formula, space group, case, functional, E_f [eV]
Y2Pd4GaSn3, "P-4m2, tetragonal", "neutral Y-site vacancy, 30-atom supercell, referenced to the pure elements", DFT-PBEsol, 3.55